First-principles data

Q: What does HSE06 give for the point defect Li_Ag in AgMgCa4 in P4/mmm (on 1 of 4 sublattice sites)?
A: The electronic DOS in a window of about ±0.4 eV centered on the Fermi energy is 0.750 states/eV per atom.

Q: What does OFR2 give for the point defect O_C in ordered Nb2CSi0.5Ge0.5 in P-6m2 (on 1 of 8 sublattice sites)?
A: The electronic DOS in a window of about ±0.4 eV centered on the Fermi energy is 0.399 states/eV per atom.

Task: estimate the BEEF-vdW result for the neutral point defect Va_V (site 2 of 2) in MnV3O8 in C2 (supercell of 24 atoms) (remark: not the ground state).
Answer: electronic DOS in a window of about ±0.4 eV centered on the Fermi energy 0.441 states/eV per atom, spin polarization near EF 40.24 %, total magnetization of the cell 6.7 Bohr magnetons and maximum local spin moment 2.369 Bohr magnetons

Q: What does r²SCAN give for the neutral point defect v_Ga in GaCo2Ge in Fm-3m (supercell of 32 atoms)?
A: The electronic DOS in a window of about ±0.4 eV centered on the Fermi energy is 0.425 states/eV per atom, the spin polarization near EF is 17.41 %, the total magnetization of the cell is 10.18 Bohr magnetons and the maximum local spin moment is 0.757 Bohr magnetons.

Task: estimate the PBEsol result for the neutral point defect v_Fe in Fe2ZrSr3O9 in P-3m1 (supercell of 45 atoms).
Answer: electronic DOS in a window of about ±0.4 eV centered on the Fermi energy 0.179 states/eV per atom, spin polarization near EF -63.96 %, total magnetization of the cell 14 Bohr magnetons and maximum local spin moment 2.066 Bohr magnetons

Q: What does HSE06 give for NbRu2Al in Fm-3m?
A: The electronic DOS in a window of about ±0.4 eV centered on the Fermi energy is 0.026 states/eV per atom.

Q: What does PBEsol give for InZnSr6 in C2/m (remark: doubtful: the average over energy may be far from the value at the Fermi level itself, and can even change the other way)?
A: The electronic DOS in a window of about ±0.4 eV centered on the Fermi energy is 0.957 states/eV per atom.

Task: estimate the r²SCAN+D3(BJ) result for the neutral point defect Mg_Pt (site 1 of 3) in AlPt5Mg4 in P4/mmm (supercell of 40 atoms).
Answer: electronic DOS in a window of about ±0.4 eV centered on the Fermi energy 0.230 states/eV per atom

Q: What does PBEsol give for Mn substituting for Fe in CrFe2AlC in P4/mmm (1 in 12)?
A: The electronic DOS in a window of about ±0.4 eV centered on the Fermi energy is 0.872 states/eV per atom, the spin polarization near EF is -12.94 %, the total magnetization of the cell is 16.3 Bohr magnetons and the maximum local spin moment is 1.055 Bohr magnetons.

Task: estimate the r²SCAN result for Pb substituting for Si in A15 V3Si in Pm-3n (25% Pb).
Answer: electronic DOS in a window of about ±0.4 eV centered on the Fermi energy 1.056 states/eV per atom

Task: estimate the r²SCAN+SOC result for the point defect Re_Ta in TaB2 in P-3m1 (on 1 of 18 sublattice sites).
Answer: electronic DOS in a window of about ±0.4 eV centered on the Fermi energy 0.329 states/eV per atom

Q: What does PBEsol give for Ca2Cu3Ge in P63/mmc?
A: The electronic DOS in a window of about ±0.4 eV centered on the Fermi energy is 0.406 states/eV per atom.

Q: What does r²SCAN give for the point defect As_Al in fluorite-type Al2Au (on 1 of 16 sublattice sites)?
A: The electronic DOS in a window of about ±0.4 eV centered on the Fermi energy is 0.267 states/eV per atom.

Task: estimate the r²SCAN+rVV10 result for a neutral H interstitial in CdSn7O8 in Pmm2 (32-atom cell).
Answer: electronic DOS in a window of about ±0.4 eV centered on the Fermi energy 0.079 states/eV per atom

Q: What does vdW-DF3-opt1 give for PtSnS2Te2 in P3m1?
A: The electronic DOS in a window of about ±0.4 eV centered on the Fermi energy is 0.299 states/eV per atom.

Task: estimate the r²SCAN+SOC result for SnGa2Pd3Sr3 in Amm2 (remark: doubtful: the cells may differ in a second way, such as a distortion that only some of them made, so their differences needn't come from the stated change).
Answer: electronic DOS in a window of about ±0.4 eV centered on the Fermi energy 0.433 states/eV per atom